Calculations on ZrPtSe4 in P2/m with r2SCAN+rVV10 (remark: doubtful: it includes the strain energy of another functional's geometry) yield an E_form of -0.9 eV/atom.